- Ni3Pt (Pnma): DFT (r2SCAN) logarithmic derivative of the magnetic moment with respect to volume 1.00, K 208 GPa
- TiCu3S4 (I-42m): DFT (r2SCAN) logarithmic derivative of the magnetic moment with respect to volume 1.25, K 85.4 GPa